{"compound": "Rb3CeNp2S6", "space_group": "C2/m", "method": "r²SCAN+rVV10", "mean electron mass [m_e]": 0.60}
{"compound": "Zr2FePdSb2 (zirconium iron palladium antimonide)", "space_group": "I-42d, #122", "method": "r2SCAN", "mean electron mass [m_e]": 1.10}
{"compound": "PbCo2V2O8 (lead cobalt vanadium oxide)", "space_group": "I41cd, #110", "method": "r²SCAN+U", "mean electron mass [m_e]": 7.30}
{"compound": "K2NaAs (potassium sodium arsenide)", "space_group": "P63/mmc, #194", "method": "r²SCAN+rVV10", "mean electron mass [m_e]": 0.16}